DFT results

Formula & Case & Functional & d(H–I) for the bond formed by the reaction [Å] & Mayer bond order (MBO) of the H–I bond created during the reaction \\
\hline
the reactant complex of the gas-phase protolysis MoI4 + CH3CH(CH3)OH → Mo(CH3CH(CH3)O)I3 + HI & triplet & ωB97X-D3(BJ) & 2.81 & 0.03 \\